DFT results

ordered MoSe$_{0.5}$S$_{1.5}$ (P3m1, no. 156) / r2SCAN and r2SCAN+rVV10 (remark: signs depend on the cell's orientation) / electronic EO coefficient r$_{33}$^el -2.54 pm/V / electronic EO coefficient r$_{51}$^el -0.14 pm/V / electronic EO coefficient r$_{22}$^el 0.11 pm/V / electronic EO coefficient r$_{13}$^el -0.06 pm/V
YInSeS (R3m) / r2SCAN+rVV10 / root-mean-square displacement of yttrium along the c axis at 298 K 0.140 Å / rms displacement of Y perpendicular to c at 298 K 0.092 Å / root-mean-square displacement of indium along the c axis at 298 K 0.202 Å / rms displacement of In perpendicular to c at 298 K 0.177 Å / root-mean-square displacement of selenium along the c axis at 298 K 0.122 Å / rms displacement of Se perpendicular to c at 298 K 0.107 Å
Sc$_{6}$ReO$_{12}$ (R$\bar{3}$, no. 148) / r²SCAN / lattice vibrational free energy at 50 K 69 meV/atom / lattice vibrational free energy at 100 K 68 meV/atom / lattice vibrational free energy at 200 K 61 meV/atom / lattice vibrational free energy at 298 K 46 meV/atom / lattice vibrational free energy at 600 K -33 meV/atom / lattice vibrational free energy at 1000 K -194 meV/atom
BaZnS$_{2}$ (Pnma, no. 62) / r2SCAN+rVV10 / constant-volume specific heat capacity at 298 K 0.350 kJ/(kg K)